DFT results

Q: What does HISS give for Ru4CoAu4 (space group I4/mmm) (-1.2% isotropic strain within the (100) plane)?
A: The net moment is 1.20 μB per atom.

Task: estimate the HSE result for PbZnSe2 (space group P4/mmm).
Answer: density of states within about 0.2 eV of the Fermi level 0.147 states/eV per atom

Task: estimate the HSE06+D3(BJ) result for C18H10Cl2O2S2 (space group P-1) (remark: doubtful).
Answer: mean electron mass 5.01 electron masses

Task: estimate the Stillinger-Weber (force field) result for Cd2Hg3ZnS6 (space group Cm) (at 4 GPa).
Answer: volume 22.8 Å³ per atom

Task: estimate the GGA-PBEsol result for Ca2ZnTe3 (space group Immm).
Answer: lowest optical phonon at the zone centre (negative if imaginary) -101.9 cm⁻¹

Q: What does GGA-PBEsol give for Pb2SnSSe2 (space group Imm2)?
A: The bulk modulus is 55 GPa.

Q: What does HISS+SOC give for RbNaAg2Se2 (space group C2/m)?
A: The calculated smallest direct gap is 3.358 eV and the hole mass (harmonic mean over directions) is 1.123 m_e.

Task: estimate the N12 result for Co6Cu2AgAl6 (space group Fmmm) (remark: doubtful: it includes the strain energy of another functional's geometry).
Answer: energy of formation -0.25 eV per atom